Simulation summary

formula & space group & functional & volume [Å³/atom] \\
\hline
MgNiP (magnesium nickel phosphide) & No. 187 & r2SCAN meta-GGA & 14.7 \\